Calculated properties

Task: estimate the r²SCAN shifted to the HSE06 gap result for potassium lutetium sulfide (#166).
Answer: refractive index at long wavelengths 2.15, electronic permittivity 4.64, refractive index at 589 nm 2.24, birefringence at long wavelengths 0.095, birefringence at 589 nm 0.118 and Abbe number 18

Q: What does r²SCAN give for Sc3Ni2CuAl3 (P-62m)?
A: The formation energy is -0.6 eV/atom.

Task: estimate the r²SCAN result for Fe2NiInN (P4/mmm).
Answer: elastic constant (C11) 297 GPa, elastic constant (C12) 88.5 GPa, elastic constant (C13) 111 GPa, elastic constant (C33) 282 GPa, elastic constant (C44) 81.7 GPa and elastic constant (C66) 75.5 GPa

Task: estimate the r²SCAN result for KCu2H3Se2O10 (C2/m).
Answer: elastic constant (C46) 1.1 GPa